Calculated properties

According to transition-state theory on r2SCAN+rVV10, one He atom in glassy SiO_x at x = 1.75 (Si$_{40}$O$_{70}$ structural model) (remark: not checked against measurements; the glass is a bond-switching model; uncertain by an order of magnitude or more; a real film may be far more permeable) has a log10 of the permeation coefficient in mol/(m·s·Pa) (low-pressure limit, 25 °C, median of 5 cells) of -17.4, a log10 of the permeation coefficient in mol/(m·s·Pa) (low-pressure limit, 200 °C, median of 5 cells) of -15.9, a log10 of the permeation coefficient in mol/(m·s·Pa) (low-pressure limit, 400 °C, median of 5 cells) of -15.1 and a log10 of the permeation coefficient in mol/(m·s·Pa) (low-pressure limit, 900 °C, median of 5 cells) of -14.2.

According to transition-state theory on PBE0-D3(BJ) on r2SCAN+rVV10 geometries, one HCl molecule in SiO$_{2}$ glass of ordinary density modelled by the bond-switching method (remark: not checked against measurements; the glass is a bond-switching model; uncertain by an order of magnitude or more; a real film may be far more permeable; in some cells the gas only turns or shifts at the saddle, or the top is approximate, as no saddle converged) has a log10 of the permeation coefficient in mol/(m·s·Pa) (low-pressure limit, 200 °C, median of 5 cells) of -27.4, a log10 of the permeation coefficient in mol/(m·s·Pa) (low-pressure limit, 400 °C, median of 5 cells) of -23.8 and a log10 of the permeation coefficient in mol/(m·s·Pa) (low-pressure limit, 900 °C, median of 5 cells) of -20.1.

At the transition-state theory on r2SCAN+rVV10 level, one NO molecule in hydrogen-free silicon oxycarbide glass with 9 atomic percent carbon (simulated as Si$_{42}$C$_{10}$O$_{64}$) (at one cell's bottleneck, in a ring of 8 Si, 1 C and 7 O atoms, centred 2.29 Å from the nearest atom of the undisturbed glass, closest contact O to O 2.50 Å) (remark: not checked against measurements; the glass is a bond-switching model; the search can miss sites where the gas takes an electron or reacts; the barrier is only a lower bound for its path; uncertain by an order of magnitude or more; a real film may be far more permeable) shows a base-10 logarithm of the gas permeability of that cell in mol/(m·s·Pa) at 25 °C in the dilute limit of -23.5, a base-10 logarithm of the gas permeability of that cell in mol/(m·s·Pa) at 200 °C in the dilute limit of -20.5, a base-10 logarithm of the gas permeability of that cell in mol/(m·s·Pa) at 400 °C in the dilute limit of -18.9 and a base-10 logarithm of the gas permeability of that cell in mol/(m·s·Pa) at 900 °C in the dilute limit of -17.2.

According to transition-state theory on r2SCAN on r2SCAN+rVV10 geometries, one CO2 molecule in borosilicate glass with an atomic ratio B:Si = 4:15 (modeled as Si$_{30}$B$_{8}$O$_{72}$) (remark: not checked against measurements; the glass is a bond-switching model; uncertain by an order of magnitude or more; a real film may be far more permeable) has a log10 of the permeation coefficient in mol/(m·s·Pa) (low-pressure limit, 200 °C, median of 5 cells) of -27.9, a log10 of the permeation coefficient in mol/(m·s·Pa) (low-pressure limit, 400 °C, median of 5 cells) of -24.3 and a log10 of the permeation coefficient in mol/(m·s·Pa) (low-pressure limit, 900 °C, median of 5 cells) of -20.5.

At the transition-state theory on r2SCAN+rVV10 level, one Xe atom in amorphous SiBCN containing 8 atomic percent hydrogen (modeled as Si$_{28}$B$_{24}$N$_{54}$C$_{8}$H$_{10}$) (at one supercell's bottleneck, with a closest Xe–H contact of 2.35 Å and its centre 1.73 Å from the nearest atom of the empty host) (remark: not checked against measurements; the glass is a bond-switching model; bonds of the glass change; what the saddle joins is unconfirmed; a structure isn't fully relaxed; the barrier is only a lower bound for its path; one of the path's saddles is unconfirmed, so the barrier may be too low; uncertain by an order of magnitude or more; a real film may be far more permeable) shows a base-10 logarithm of the gas permeability of that cell in mol/(m·s·Pa) at 25 °C in the dilute limit of -118.8, a base-10 logarithm of the gas permeability of that cell in mol/(m·s·Pa) at 200 °C in the dilute limit of -80.2 and a base-10 logarithm of the gas permeability of that cell in mol/(m·s·Pa) at 400 °C in the dilute limit of -60.7.

At the transition-state theory on rev-vdW-DF2 on r2SCAN+rVV10 geometries level, one Kr atom in amorphous phase of InGaZnO$_{4}$ (remark: not checked against measurements; a learned potential made the glass; uncertain by an order of magnitude or more; a real film may be far more permeable; in some cells a lower path may be missing, or the gas only turns or shifts at the saddle, or one of the path's saddles is unconfirmed, so the barrier may be too low) shows a log10 of the permeation coefficient in mol/(m·s·Pa) (low-pressure limit, 25 °C, median of 5 cells) of -99.1, a log10 of the permeation coefficient in mol/(m·s·Pa) (low-pressure limit, 200 °C, median of 5 cells) of -67.8 and a log10 of the permeation coefficient in mol/(m·s·Pa) (low-pressure limit, 400 °C, median of 5 cells) of -52.0.

At the transition-state theory on r2SCAN+rVV10 level, one H2 molecule in amorphous Y2O3 (at one cell's bottleneck, in a ring of 5 Y and 5 O atoms, centred 1.3 Å from the nearest atom of the undisturbed glass, closest contact H to O 1.81 Å) (remark: not checked against measurements; a learned potential made the glass; bonds of the glass change; for the intact gas, which may also react with the glass; uncertain by an order of magnitude or more; a real film may be far more permeable) shows a base-10 logarithm of the gas permeability of that cell in mol/(m·s·Pa) at 25 °C in the dilute limit of -42.0, a base-10 logarithm of the gas permeability of that cell in mol/(m·s·Pa) at 200 °C in the dilute limit of -31.5 and a base-10 logarithm of the gas permeability of that cell in mol/(m·s·Pa) at 400 °C in the dilute limit of -26.3.

At the transition-state theory on r2SCAN+rVV10 level, one CO molecule in amorphous GeS2 (at one cell's bottleneck, centred 2.21 Å from the nearest atom of the undisturbed glass, closest contact C to S 2.79 Å) (remark: not checked against measurements; a learned potential made the glass; uncertain by an order of magnitude or more; a real film may be far more permeable) shows a base-10 logarithm of the gas permeability of that cell in mol/(m·s·Pa) at 25 °C in the dilute limit of -24.7, a base-10 logarithm of the gas permeability of that cell in mol/(m·s·Pa) at 200 °C in the dilute limit of -21.1 and a base-10 logarithm of the gas permeability of that cell in mol/(m·s·Pa) at 400 °C in the dilute limit of -19.3.

According to transition-state theory on r2SCAN+rVV10, one H2O molecule in amorphous MgSiO3 (at one cell's bottleneck, in a ring of 2 Mg, 5 Si and 7 O atoms, centred 1.75 Å from the nearest atom of the undisturbed glass, closest contact H to O 1.85 Å) (remark: not checked against measurements; a learned potential made the glass; for the intact gas, which may also react with the glass; one of the path's saddles is unconfirmed, so the barrier may be too low; a lower path may be missing; uncertain by an order of magnitude or more; a real film may be far more permeable) has a base-10 logarithm of the gas permeability of that cell in mol/(m·s·Pa) at 200 °C in the dilute limit of -29.6, a base-10 logarithm of the gas permeability of that cell in mol/(m·s·Pa) at 400 °C in the dilute limit of -25.5 and a base-10 logarithm of the gas permeability of that cell in mol/(m·s·Pa) at 900 °C in the dilute limit of -21.2.

According to transition-state theory on r2SCAN+rVV10, one Ne atom in amorphous phase of MgAl$_{2}$O$_{4}$ (at one cell's bottleneck, in a ring of 2 Al, 2 Mg and 4 O atoms, centred 1.2 Å from the nearest atom of the undisturbed glass, closest contact Ne to Mg 1.93 Å) (remark: not checked against measurements; a learned potential made the glass; bonds of the glass change; uncertain by an order of magnitude or more; a real film may be far more permeable) has a base-10 logarithm of the gas permeability of that cell in mol/(m·s·Pa) at 25 °C in the dilute limit of -55.0, a base-10 logarithm of the gas permeability of that cell in mol/(m·s·Pa) at 200 °C in the dilute limit of -39.9 and a base-10 logarithm of the gas permeability of that cell in mol/(m·s·Pa) at 400 °C in the dilute limit of -32.3.

According to transition-state theory on PBE0-D3(BJ) on r2SCAN+rVV10 geometries, one H2O molecule in amorphous phase of ZrSiO$_{4}$ (remark: not checked against measurements; a learned potential made the glass; for the intact gas, which may also react with the glass; uncertain by an order of magnitude or more; a real film may be far more permeable; in some cells one of the path's saddles is unconfirmed, so the barrier may be too low, or a lower path may be missing) has a log10 of the permeation coefficient in mol/(m·s·Pa) (low-pressure limit, 200 °C, median of 5 cells) of -23.8, a log10 of the permeation coefficient in mol/(m·s·Pa) (low-pressure limit, 400 °C, median of 5 cells) of -21.5 and a log10 of the permeation coefficient in mol/(m·s·Pa) (low-pressure limit, 900 °C, median of 5 cells) of -18.9.